DFT results

Task: estimate the r²SCAN+U+rVV10 result for MoOF3 (molybdenum oxytrifluoride) (Imm2) (temperature: 300) (remark: without scattering by spins).
Answer: lattice thermal conductivity along the most conductive direction at 300 K (BTE, r2SCAN+U) 6.88 W m-1 K-1, κ_l,avg (300 K, isotopically pure, BTE, r²SCAN+U) 3.98 W m-1 K-1, r2SCAN+U phonon thermal conductivity in the a direction at 300 K from Boltzmann transport theory 6.88 W m-1 K-1, b-axis κ_L at 300 K from the phonon BTE with r2SCAN+U 2.02 W m-1 K-1 and lattice thermal conductivity along the c axis at 300 K (BTE, r2SCAN+U) 2.94 W m-1 K-1

Q: What does r2SCAN give for Nb2TiCaBa4O12 (R-3m)?
A: The ρ_calc is 5.93 g/cm^3, the energy relative to competing phases is 8 meV atom⁻¹ and the cohesion energy is 6.37 eV per atom.

Q: What does r2SCAN give for Sn3MgSb4 (Pm-3m)?
A: The bulk elastic modulus is 56 GPa.

Task: estimate the r²SCAN+rVV10 result for the (001) Al5Sc2Si surface (P4/mmm).
Answer: surface energy γ 1.2 J/m^2

Q: What does r2SCAN give for GaB2 (P6/mmm)?
A: The average volume per atom is 9 Å3/atom.

Task: estimate the r2SCAN result for Ga3Zn (P42/mnm).
Answer: total magnetic moment per atom 0.0 μ_B/atom

Task: estimate the r2SCAN result for GaHgCsTe3 (C2/c) (temperature: 300).
Answer: maximum directional lattice thermal conductivity at 300 K from the Boltzmann transport equation with r2SCAN 0.35 W m-1 K-1, κ_L (avg., isotopically pure, 300 K, r2SCAN-BTE) 0.28 W m-1 K-1, proportion of heat-carrying phonon scattering due to four-phonon interactions in an r2SCAN BTE calculation at 300 K 22.6 %, Λ_50 at 300 K (phonon BTE, r2SCAN) 4.2 nm, lattice thermal conductivity κ_a at 300 K from r2SCAN BTE calculations 0.34 W m-1 K-1 and κ_lat,b (300 K, BTE, r2SCAN) 0.35 W m-1 K-1

Q: What does r2SCAN give for the (11-21) surface of SnGe2O6 (P321)?
A: The surface energy γ is 1.4 J/m^2.

Task: estimate the r2SCAN result for Ta5NbC3 (P31m).
Answer: ρ_calc 13.77 g/cm^3, energy relative to competing phases 1 meV atom⁻¹, cohesion energy 8.35 eV per atom and N(E_F) 0.22 per eV per atom

Q: What does r2SCAN give for ordered Sr1.5Ca1.5PbO4 (R3m)?
A: The E_f is -2.6 eV per atom.

Task: estimate the r²SCAN+rVV10 result for ordered Sn0.5Ge0.5Se0.5S0.5 (R3m).
Answer: bulk elastic modulus 32 GPa

Q: What does r²SCAN+rVV10 give for InNaSe2 (R-3m)?
A: The ρ_calc is 5.19 g/cm^3 and the cohesion energy is 3.31 eV per atom.